Computed values

Calculations on the step along [0001] on the (10-10) surface of Ru (P63/mmc) (unreconstructed, terrace ending in a close pair of planes, one layer high, from the vicinal (4-1-30) surface with terraces 9.4 Å wide, lowest-energy edge termination in PBEsol, whose least coordinated atom is Ru with 7 neighbours) with DFT-PBEsol yield a lowering of the step energy by relaxation (per period) of 67 meV, a number of missing neighbours per period (within 3.15 Å, beyond the terraces') of 3, a step period of 4.24 Å and a step height of 2.33 Å.

Calculations on the step along [-111] on the (211) surface of Mo (Im-3m) (unreconstructed, one layer high, from the vicinal (523) surface with terraces 11.1 Å wide) with DFT-PBEsol yield a lowering of the step energy by relaxation (per period) of -78 meV, a number of missing neighbours per period (within 3.25 Å, beyond the terraces') of 0.0, a step period of 2.71 Å and a step height of 1.28 Å.

Calculations on the step along [011] on the Al-ended (100) surface of NiAl (Pm-3m) (unreconstructed, one layer high, from the vicinal (2 -1 1) surface with terraces 4.0 Å wide, third lowest-energy edge termination in PBEsol at midway chemical potentials, whose least coordinated atom is Al with 4 neighbours, with 1 more Al atom per period than the crystal and its terraces would have) with DFT-PBEsol yield a lowering of the step energy by relaxation (per period) of 98 meV, a number of missing neighbours per period (within 2.98 Å, beyond the terraces') of 12, a step period of 4.05 Å and a step height of 2.86 Å.

Calculations on the B step (close-packed, with a triangular microfacet) on the (111) surface of Al (Fm-3m) (unreconstructed, one layer high, from the vicinal (775) surface with terraces 15.6 Å wide) with DFT-PBEsol yield a lowering of the step energy by relaxation (per period) of 43 meV, a number of missing neighbours per period (within 3.41 Å, beyond the terraces') of 2, a step period of 2.84 Å and a step height of 2.32 Å.

Calculations on the open step along [11-2] on the (111) surface of CoSi2 (fluorite structure, unreconstructed, terrace ending in a whole Si-Co-Si layer, one layer high, from the vicinal (132) surface with terraces 7.5 Å wide, second lowest-energy edge termination in PBEsol at midway chemical potentials, whose least coordinated atom is Si with 5 neighbours, stoichiometric) with DFT-PBEsol yield a lowering of the step energy by relaxation (per period) of 89 meV, a number of missing neighbours per period (within 2.76 Å, beyond the terraces') of 4, a step period of 6.51 Å and a step height of 3.07 Å.

With DFT-PBEsol, we obtain for the loosely packed step along the [11-2] direction on the (111) facet of Al3Sc (scandium trialuminide) (L12 structure, unreconstructed, one layer high, from the vicinal (243) surface with terraces 8.6 Å wide, lowest-energy edge termination in PBEsol at midway chemical potentials, whose least coordinated atom is Sc with 6 neighbours, with 0.33 more Sc atoms per period than the crystal and its terraces would have) a lowering of the step energy by relaxation (per period) of 53 meV, a number of missing neighbours per period (within 3.46 Å, beyond the terraces') of 8, a step period of 9.98 Å and a step height of 2.35 Å.

Calculations on the step edge parallel to [1-10] between (110) terraces of WSi2 (tungsten disilicide) (C11b structure, unreconstructed, one layer high, from the vicinal (3 3 -2) surface with terraces 11.7 Å wide, third lowest-energy edge termination in PBEsol at midway chemical potentials, whose least coordinated atom is W with 5 neighbours, with 1 fewer Si atom per period than the crystal and its terraces would have) with DFT-PBEsol yield a lowering of the step energy by relaxation (per period) of 280 meV, a number of missing neighbours per period (within 3.13 Å, beyond the terraces') of 4, a step period of 4.53 Å and a step height of 2.27 Å.